With r²SCAN, we obtain for Sc2GeTiO7 (Cm) (on the lattice of Sc2GeSiO7) a mean nearest-neighbour (NN) spacing of 1.809 Å and an average distance from the Ti site to its 4 nearest neighbors of 1.807 Å.

With GGA-PBE, we obtain for ordered Cd$_{0.5}$Zn$_{0.5}$O (No. 65) a V/N of 15.3 Å³ per atom.

Calculations on Li2Mn3F8 (R-3m) with LDA (VWN) yield a largest atomic spin magnetic moment of 4.423 Bohr magnetons.

Calculations on the potassium copper zirconium sulfide KCuZrS$_3$ (No. 63) (+2% biaxial strain in the (100) plane, other dimensions held) with GGA-PBE (remark: doubtful) yield a harmonic average of the effective mass of holes over crystal directions of 0.559 mₑ.

Calculations on Ga$_3$P$_2$Sb (No. 119) with PBE+D3 yield a shear modulus (VRH average) of 39.65 GPa, an E$_{VRH}$ of 98.61 GPa, an elastic tensor component C$_{11}$ of 128.3 GPa, an elastic tensor component C$_{12}$ of 20.47 GPa and an elastic tensor component C$_{13}$ of 44.62 GPa.

With GGA-PBEsol, we obtain for beta1-Cu3Al (Fm-3m) a lattice parameter a of 5.786 Å, a theoretical density of 7.461 g/cm³ and a mean nearest-neighbour (NN) spacing of 2.506 Å. When Cu3Al (Fm-3m) is measured, a = 5.84 Å (DO_3).

With GGA-PBE, we obtain for the barium calcium zirconium oxide BaCaZr$_2$O$_6$ (No. 123) (at 2 GPa) a lattice parameter a of 4.158 Å, a length of lattice vector c of 8.312 Å, a theoretical density of 5.267 g/cm³, a mean nearest-neighbour (NN) spacing of 2.235 Å, a minimum first-shell distance around O of 2.030 Å and a distance from oxygen to the furthest atom in its first coordination sphere of 2.125 Å.

Calculations on a two-dimensional structure of zinc scandium sulfide ZnSc$_2$S$_4$ (on the lattice of ZnAl2S4) with GGA-PBEsol (remark: doubtful) yield a workfunction of 6.75 eV.

Calculations on TiNbC2 (P4/mmm) with PBE+rVV10L yield a V/N of 10.8 Å³ per atom.

With HSE06@PBE, we obtain for clausthalite (PbSe) (-3% uniaxial strain along [111]) a theoretical band gap E$_g$ of 0.47 eV. Measurements on unstrained PbSe (cubic, Fm-3m) find a band gap of 0.27 eV (300 K).

Calculations on Ta3SbS10 (P4mm) with SevenNet-l3i5 (machine-learned potential) yield a V/N of 39.9 Å³ per atom.

Calculations on Ga3AlO6 (Cm) (-2.4% uniaxial strain along [010]) with PET-OMAD-S (machine-learned potential) yield a V/N of 10.2 Å³ per atom.

With PET-OMAD-S (machine-learned potential), we obtain for the tantalum tungsten nitride Ta$_5$WN$_6$ (No. 25) a V/N of 10.5 Å³ per atom.

Calculations on GaAlO3 (R-3) (+1.6% biaxial strain in the (0001) plane) with GGA-PBE (remark: without LO-TO splitting) yield a highest optical phonon frequency at Γ of 663 cm-1.

Calculations on NaBaCePO6 (F-43m) with MACE-MPA-0 (machine-learned potential) yield a bulk modulus B$_0$ of 134 GPa.

Calculations on GaAl$_2$ intermetallic (No. 15) (at 8 GPa) with GGA-PBEsol yield a lattice parameter a of 4.878 Å, a unit-cell parameter b of 8.336 Å, a length of lattice vector c of 4.813 Å, a theoretical density of 4.478 g/cm³, a mean nearest-neighbour (NN) spacing of 2.761 Å and a minimum first-shell distance around Al of 2.761 Å.

Calculations on CaMgCo2Al8 (Cmmm) with MACE-MPA-0 (machine-learned potential) yield an E$_f$ of -0.30 eV per atom.

With HSE06@PBE, we obtain for TaNbO5 (Cm) a theoretical minimum direct band gap of 4.833 eV.

Calculations on YScAl2O6 (P-3m1) (+1.2% biaxial strain in the (10-10) plane) with r²SCAN yield a strain energy of 2.838 meV/atom and a mean biaxial stress (tension positive) of 3.736 GPa.

Calculations on ordered Ge$_{0.5}$Si$_{2.5}$N$_4$ (No. 6) (-1.5% biaxial strain in the (001) plane) with MACE-MPA-0 (machine-learned potential) yield a V/N of 10.7 Å³ per atom.

Calculations on the lutetium indium gallium oxide LuInGa$_2$O$_6$ (No. 164) (on the lattice of ScInGa2O6) with GGA-PBE yield a harmonic average of the effective mass of holes over crystal directions of 2.386 mₑ.

With r²SCAN, we obtain for LiGa$_3$ intermetallic (No. 221) (on the lattice of LiAl3) (remark: without LO-TO splitting) a highest optical phonon frequency at Γ of 317 cm-1.

With GGA-PBE, we obtain for ScInGaAlS$_6$ (No. 146) (-0.5% biaxial strain in the (11-20) plane) a theoretical minimum direct band gap of 1.755 eV.

With r²SCAN, we obtain for TiSiO$_4$ (No. 164) (on the lattice of HfSiO4) an electron effective mass m* of 1.41 mₑ.